Computed values

Within DFT-PBEsol, a single Cu adatom on one layer of pseudomorphic Ni on Cu(100) (remark: the added element's arrangement is assumed) is found to have a nearest-neighbour distance to Ni at the saddle point for the most facile hop of 2.26 Å, a height above the topmost atom of the clean surface at the saddle point of the lowest-barrier hop of 1.74 Å, a q_Bader at the saddle point of the easiest hop of 0.07 e and a magnitude of the adatom's Hirshfeld spin moment at the transition state of the lowest-barrier hop of 0.03 μB. Within RPBE, a single Ir adatom on Ni(111) is found to have a shortest adatom–Ni bond length at the global-minimum site of 2.34 Å, an adsorption height at the most stable site, measured from the clean surface's topmost atom of 1.81 Å, a q_Bader at the most stable adsorption site of -0.31 e, an absolute Hirshfeld spin moment of the adatom at its most stable site of 1.59 μB and an E_hcp − E_fcc of -0.007 eV.